Computed values

| Formula | System | Functional | Remark | F dissociation energy to interstitial F 5.2 Å into a-La$_{2}$O$_{3}$, E$_{F}$ at the CBM of a-La$_{2}$O$_{3}$ [eV] |
|---|---|---|---|---|
| oxygen-vacancy–fluorine complex near the interface of an amorphous La$_{2}$O$_{3}$ film on amorphous SiO$_{2}$ | a-La$_{2}$O$_{3}$ side of interface 1, d = 6.1 Å | r²SCAN | one site in one model; includes a wider rearrangement of the stack; not checked against measurements | -1.26 |